We ran rev-vdW-DF2 on interstitial Cl in the Mo(100) subsurface (1.3 Cl atoms/nm², most stable site 2.15 to 4.3 Å deep) (remark: metastable, as a structure with a displaced host atom lies over 1 eV lower) and found that its perpendicular height of chlorine measured from the outermost atoms of the clean surface is -4.11 Å, its d_min(Cl–Mo) is 2.19 Å and its QTAIM charge of Cl is -0.90 e.